Simulation summary

ScAuGa (#194), neutral Au_Ga defect, vs. pure elements, 36 atoms/cell / r2SCAN (remark: doubtful) / formation enthalpy: 0.19 eV
Ta2Al, film, in (101) orientation,, ~10 Å thick, outermost Al replaced by Ga / PBEsol / D(E) averaged from about 0.2 eV below to about 0.2 eV above E_F: 0.819 states/eV per atom